Computed values

[r²SCAN] Au3SnP7 (space group P21/m), Sb substituting for P (site 3 of 4), 1 in 28: computed energy separation between the highest filled and lowest empty states = 0.048 eV
[r²SCAN] CaPd3S4 (space group Pm-3n), neutral Ca vacancy, 32-atom cell (remark: doubtful: the moment doesn't fit the electron count, so bands are partly filled on this k-mesh): computed energy separation between the highest filled and lowest empty states = 0.000 eV